Simulation summary

| compound | symmetry | case | functional | frequency of the lowest Γ-point optical mode (negative values denote imaginary frequencies) [cm^-1] |
|---|---|---|---|---|
| GeSi₃ | I4̄2d | [100] axis strained uniaxially by -1.5% | HSE | 121.3 |
| ZnCd₄S₃Se₂ | R3m | - | r²SCAN | 25.91 |
| Ga₂Te₅ (digallium pentatelluride) | I4/m | [100] axis strained uniaxially by +1.5% | LDA | 62.25 |
| intermetallic Ti₄CuAg | P4/mmm | - | GGA-PBEsol | 93.37 |